{"formula": "Y₂GeO₄(CO₃)", "sg": "P-1", "xc": "HSE06 hybrid DFT", "calculated min. direct gap [eV]": 6.24, "calculated band gap with SOC [eV]": 6.24}
{"formula": "RbKV2Cl8", "sg": "R-3", "xc": "HSE06 hybrid DFT", "calculated min. direct gap [eV]": 3.58}
{"formula": "SrIn₂Se₂S₂", "sg": "Cccm", "xc": "r2SCAN+rVV10", "calculated min. direct gap [eV]": 2.48}
{"formula": "NaTlCl₂", "sg": "R-3m", "xc": "HSE06 hybrid DFT", "calculated min. direct gap [eV]": 4.56, "calculated band gap with SOC [eV]": 3.66, "calculated minimum direct band gap with spin-orbit coupling [eV]": 4.41}
{"formula": "Cs₂CaNiCl₆", "sg": "R-3m", "xc": "r2SCAN+U+rVV10", "calculated min. direct gap [eV]": 3.31}
{"formula": "KRaBiO₄", "sg": "I4mm", "xc": "HSE06 hybrid DFT", "calculated min. direct gap [eV]": 2.74, "calculated band gap with SOC [eV]": 2.29, "calculated minimum direct band gap with spin-orbit coupling [eV]": 2.62}
{"formula": "Na₃Dy₂(BO₃)₃", "sg": "Amm2", "xc": "HSE06 hybrid DFT", "remark": "4f levels left out", "calculated min. direct gap [eV]": 5.64}
{"formula": "Rb₄AgAuAs₂", "sg": "C2/m", "xc": "r2SCAN+rVV10", "calculated min. direct gap [eV]": 1.31, "calculated band gap with SOC [eV]": 1.26}